According to LDA, ordered Hf0.25Zr0.75O2 [R-3m] has a calculated band-gap energy of 3.24 eV.
At the LDA level, Mo6Ti [Fmmm] (-2.4% biaxial strain in the (010) plane, other dimensions held) shows a calculated band-gap energy of 0.00 eV.
At the PBE+D3(BJ) level, Ag2ZnIn2S5 [P3m1] (+1.5% biaxial strain in the (0001) plane) shows a calculated band-gap energy of 0.00 eV.
According to r2SCAN, Ta3HfCN3 [Amm2] has a calculated band-gap energy of 0.00 eV.
According to HSE06, TaTiPb2O6 [P4/mmm] (+1% uniaxial strain along [100]) has a calculated band-gap energy of 0.00 eV.
According to LAK, GeBr4 (tetrabromogermane) [P-43m] (+4.5% biaxial strain in the (001) plane, other dimensions held) has a calculated band-gap energy of 3.13 eV.
At the vdW-DF2 level, CrInO3 [R3c] (-2% biaxial strain in the (10-10) plane) shows a calculated band-gap energy of 1.05 eV.
According to PBE, SrAl2ZrO6 [R32] (at 3 GPa) has a calculated band-gap energy of 3.55 eV.